gaseous RuF3Cl⁺, cation of: chlorotrifluororuthenium / ωB97M-V//ωB97X-D3(BJ) (remark: a ground state's spin is unsure) / spin degeneracy of the electronic ground state: 2
gaseous B(NH2)2⁻, anion of: diamidoboron / ωB97M-V//ωB97X-D3(BJ) / spin degeneracy of the electronic ground state: 1
gaseous TaI3⁻, anion of: tantalum triiodide / ωB97M-V//ωB97X-D3(BJ) / spin degeneracy of the electronic ground state: 4
gaseous CrOBr3⁻, anion of: tribromooxochromium / ωB97M-V//ωB97X-D3(BJ) / spin degeneracy of the electronic ground state: 3
gaseous Fe(CO)4(CNMe)⁺, cation of: tetracarbonyl(methyl isocyanide)iron / ωB97M-V//ωB97X-D3(BJ) / spin degeneracy of the electronic ground state: 2
gaseous SnBr2I⁺, cation of: dibromoiodotin / ωB97M-V//ωB97X-D3(BJ) / spin degeneracy of the electronic ground state: 1
gaseous MoHCl3 / ωB97M-V//ωB97X-D3(BJ) / ground-state spin degeneracy 2S+1: 3
gaseous MoOF2, name: difluorooxomolybdenum / ωB97M-V//ωB97X-D3(BJ) / spin degeneracy of the electronic ground state: 3
gaseous Mo(OH)2F2 / ωB97M-V//ωB97X-D3(BJ) / ground-state spin degeneracy 2S+1: 3
gaseous MoH2Cp2 / ωB97M-V//PBE0-D3(BJ) / spin multiplicity of the most stable electronic state: 1
gaseous CoCl2(py), name: dichloro(pyridine)cobalt / ωB97M-V//ωB97X-D3(BJ) / spin degeneracy of the electronic ground state: 4
gaseous Ru(CH2CHCHCH2)(PhEt), PhEt: ethylbenzene / ωB97M-V//PBE0-D3(BJ) / spin multiplicity of the most stable electronic state: 1
gaseous BHI⁻, anion of: hydridoiodoboron / ωB97M-V//ωB97X-D3(BJ) / spin degeneracy of the electronic ground state: 1
gaseous VO⁺, cation of: vanadium monoxide / ωB97M-V//ωB97X-D3(BJ) / spin degeneracy of the electronic ground state: 3
gaseous IrFCl, name: chlorofluoroiridium / ωB97M-V//ωB97X-D3(BJ) / spin degeneracy of the electronic ground state: 4
gaseous Mo(CO)3(CNMe), name: tricarbonyl(methyl isocyanide)molybdenum / ωB97M-V//ωB97X-D3(BJ) / spin degeneracy of the electronic ground state: 1
gaseous WOBr2, name: dibromooxotungsten / ωB97M-V//ωB97X-D3(BJ) (remark: a ground state's spin is unsure) / spin degeneracy of the electronic ground state: 3
gaseous IrF3⁻, anion of: iridium trifluoride / ωB97M-V//ωB97X-D3(BJ) (remark: a ground state's spin is unsure) / spin degeneracy of the electronic ground state: 4
gaseous W(CO)5⁻, anion of: pentacarbonyltungsten / ωB97M-V//ωB97X-D3(BJ) / spin degeneracy of the electronic ground state: 2
gaseous IrCp(CO)(NCMe), NCMe: acetonitrile / ωB97M-V//PBE0-D3(BJ) / ground-spin-state multiplicity: 1
gaseous NBr⁻, in loosely held pieces, anion of: nitrogen monobromide / ωB97M-V//ωB97X-D3(BJ) / spin degeneracy of the electronic ground state: 4
gaseous ZrMe⁻, anion of: methylzirconium / ωB97M-V//ωB97X-D3(BJ) / spin degeneracy of the electronic ground state: 3
gaseous FeH(CO)2⁺, cation of: dicarbonylhydridoiron / ωB97M-V//ωB97X-D3(BJ) (remark: a ground state's spin is unsure; a structure keeps a stray imaginary mode) / spin degeneracy of the electronic ground state: 3
gaseous Ag(PMe3)⁻, in loosely held pieces, anion of: (trimethylphosphine)silver / ωB97M-V//ωB97X-D3(BJ) / spin degeneracy of the electronic ground state: 1
gaseous PtF3 / ωB97M-V//PBE0-D3(BJ) / ground-spin-state multiplicity: 2
gaseous Zr(NMe2)2(OH)⁺, cation of: bis(dimethylamido)(hydroxo)zirconium / ωB97M-V//ωB97X-D3(BJ) / spin degeneracy of the electronic ground state: 1
gaseous MoCp(OH)2⁻, anion of: (cyclopentadienyl)dihydroxomolybdenum / ωB97M-V//ωB97X-D3(BJ) / spin degeneracy of the electronic ground state: 3
gaseous W(OSi(CH3)(OSiH3)2)Cl4 / ωB97M-V//ωB97X-D3(BJ) / ground-state spin degeneracy 2S+1: 2
gaseous CoF⁻, anion of: cobalt monofluoride / ωB97M-V//ωB97X-D3(BJ) / spin degeneracy of the electronic ground state: 4
gaseous Re(OH)3⁺, cation of: trihydroxorhenium / ωB97M-V//ωB97X-D3(BJ) (remark: a ground state's spin is unsure) / spin degeneracy of the electronic ground state: 4
gaseous Ta(NMe2) / ωB97M-V//PBE0-D3(BJ) / ground-spin-state multiplicity: 3
gaseous WSCl3⁺, cation of: trichlorosulfidotungsten / ωB97M-V//ωB97X-D3(BJ) / spin degeneracy of the electronic ground state: 1